{"compound": "low-density amorphous InGaZnO4 (5.24 g/cm³)", "system": "H atom (neighbours Ga at 1.64 Å (which has 3 O), Ga at 1.80 Å (3 O); nearest O at 2.67 and 2.82 Å) at an O vacancy holding one H (charge +1; as H on metal; the missing O was bonded to 2 Ga and 1 Zn; nearest metals Ga at 1.8 Å, Ga at 1.9 Å, Zn at 2.6 Å, Zn at 3.0 Å and Zn at 3.2 Å)", "method": "LAK on r2SCAN geometries", "remark": "such values missed their lab check, which had only other elements; a learned potential made the glass", "²H QCC (C_Q) [MHz]": 0.066, "EFG asymmetry parameter η": 0.40}